DFT results

compound; system; method; remark; lower limit of log10 of the uptake rate on oxidised W over that on SiO2 (250 °C); lower limit of log10 of the uptake rate on oxidised W over that on SiO2 (350 °C); upper limit of log10 of the uptake rate on oxidised W over that on SiO2 (250 °C); upper limit of log10 of the uptake rate on oxidised W over that on SiO2 (350 °C)
amorphous WO3 with 4.1 OH per nm² (a model of tungsten's native oxide) versus amorphous SiO2 with 4.1 OH per nm²; initial uptake of tricarbonyl(trimethylenemethane)ruthenium with no inhibitor, precursor at 10 Pa; transition-state theory on HSE06-D3(BJ)//r2SCAN+rVV10 (no better than guessing on published processes); "r2SCAN+rVV10 missed its lab check on sticking probabilities; first steps on ideal surfaces, not a film's selectivity; one patch of a glass that a learned potential made; the limits are for a further step that takes 1 s or no time; the reference surface relaxed to a lower form; the slab has a lower form; this approach missed its lab check on selectivity"; -2.2; -3.8; 2.7; 4.5